First-principles data

## SnGaMn (I4/mmm)
r2SCAN meta-GGA results
single-axis rms displacement u_rms (Mn, 0 K): 0.046 Å
single-axis rms displacement u_rms (Ga, 0 K): 0.046 Å
single-axis rms displacement u_rms (Sn, 0 K): 0.039 Å

## NaKGeO3 (Pna2_1)
r2SCAN meta-GGA results
single-crystal elastic constant C44: 30.2 GPa
single-crystal elastic constant C55: 41.8 GPa
single-crystal elastic constant C66: 16.9 GPa

## Pb2OF2 (P4_2/nmc), positive charge carriers (holes)
HSE06+SOC results
Seebeck coefficient at room temperature and a carrier concentration of 1e+18 cm⁻³: 715 μV K⁻¹
Seebeck coefficient at room temperature and a carrier concentration of 1e+19 cm⁻³: 517 μV K⁻¹
Seebeck coefficient at room temperature and a carrier concentration of 1e+20 cm⁻³: 322 μV K⁻¹
Seebeck coefficient at room temperature and a carrier concentration of 1e+21 cm⁻³: 148 μV K⁻¹

## C12H14CuN4O5 (C2)
r2SCAN+rVV10 results
phonon free energy at 50 K: 204 meV per atom
phonon free energy at 100 K: 203 meV per atom
phonon free energy at 200 K: 197 meV per atom
phonon free energy at 298 K: 188 meV per atom
phonon free energy at 600 K: 140 meV per atom
phonon free energy at 1000 K: 39 meV per atom

## K2ZnSb(SH)S3 (P-1), holes
r2SCAN+SOC results
peak τ-scaled power factor σS²/τ at room temperature: 11 ×10¹⁰ W/(m K² s)
peak τ-scaled power factor σS²/τ at 600 K: 14 ×10¹⁰ W/(m K² s)
peak τ-scaled power factor σS²/τ at 900 K: 17 ×10¹⁰ W/(m K² s)

## CoSnB2O6 (R-3)
r2SCAN+U results
single-axis rms displacement u_rms (Co, 298 K): 0.067 Å
single-axis rms displacement u_rms (Sn, 298 K): 0.057 Å
single-axis rms displacement u_rms (B, 298 K): 0.066 Å
single-axis rms displacement u_rms (O, 298 K): 0.073 Å

## YPt2B (P6222)
r2SCAN+SOC results
remark: The undoped crystal's own electrons and holes change the coefficient by 10 μV/K or more up to 10²¹ per cm³ at 300 K, up to 10²¹ at 600 K and up to 10²¹ at 900 K, and the second set's often at heavier doping and lower temperature too. Those values, of which some even have their sign reversed, hang on the overlap, and on giving electrons and holes the same relaxation time. r2SCAN can close a real gap. HSE06 gives these bands no gap
intrinsic Saa(300 K): -5 μV K⁻¹
intrinsic Saa(600 K): -19 μV K⁻¹
intrinsic Saa(900 K): -37 μV K⁻¹
Seebeck coefficient along c at zero doping and T = 300 K: -12 μV K⁻¹
Seebeck coefficient along c at zero doping and T = 600 K: -18 μV K⁻¹
Seebeck coefficient along c at zero doping and T = 900 K: -22 μV K⁻¹

## Sn3Pd2NiLa3 (P-62m)
PBEsol+SOC results
superconducting transition temperature for μ* = 0.10: 0.00 K
superconducting transition temperature for μ* = 0.16: 0.00 K

## 3R-molybdenum(IV) telluride (R3m)
r2SCAN meta-GGA results
Frohlich mass (hole): 1.4 mₑ
Fröhlich-model mass m* of conduction electrons: 0.58 mₑ

## InFeF6 (P-31c)
r2SCAN+U results
mean Fe on-site force constant: 331 N/m
mean In on-site force constant: 329 N/m
mean F on-site force constant: 127 N/m

## Ag4BaTe3 (P4/mmm)
r2SCAN+rVV10 results
highest phonon frequency ω_max: 145 cm-1
highest zone-centre LO frequency: 145 cm-1
mean vibrational frequency: 76 cm-1
Debye temperature from the mean lattice vibrational frequency: 146 K
largest phonon band gap: 0 cm-1
zero-point vibrational energy (ZPVE): 14.1 meV per atom

## BaAg2HfSe4 (I222)
r2SCAN+rVV10 and r2SCAN results
single-crystal elastic constant C11: 72.5 GPa
single-crystal elastic constant C12: 33.4 GPa
single-crystal elastic constant C13: 27.9 GPa
single-crystal elastic constant C22: 47.5 GPa
single-crystal elastic constant C23: 23.8 GPa
single-crystal elastic constant C33: 52.8 GPa

## WCu6SiS8 (P6_3mc)
r2SCAN meta-GGA results
u_rms,∥c(Cu, 298 K): 0.111 Å
root-mean-square displacement of copper perpendicular to the c axis at 298 K: 0.116 Å
u_rms,∥c(W, 298 K): 0.077 Å
root-mean-square displacement of tungsten perpendicular to the c axis at 298 K: 0.082 Å
u_rms,∥c(Si, 298 K): 0.079 Å
root-mean-square displacement of silicon perpendicular to the c axis at 298 K: 0.084 Å

## CdMgO2 (R-3m), electron carriers
HSE06+SOC results
Seebeck coefficient at 900 K and a carrier concentration of 1e+18 cm⁻³: -466 μV K⁻¹
Seebeck coefficient at 900 K and a carrier concentration of 1e+19 cm⁻³: -272 μV K⁻¹
Seebeck coefficient at 900 K and a carrier concentration of 1e+20 cm⁻³: -107 μV K⁻¹

## calcium hexafluoroarsenate (I-42d)
HSE06 hybrid DFT results
electronic part of the relative permittivity (εel): 1.79
index of refraction (n): 1.34
birefringence magnitude: 0.017
below-gap reflectance: 0.021
αe: 11.7 Å³ per formula unit

## copper aluminum telluride (I-42d)
r2SCAN and r2SCAN+rVV10 results
electronic part of the relative permittivity (εel): 8.59
vibrational part of the static dielectric constant: 1.49
index of refraction (n): 2.93
birefringence magnitude: 0.007
below-gap reflectance: 0.241
αe: 18.5 Å³ per formula unit
measured: refractive index 3.3 (chalcopyrite)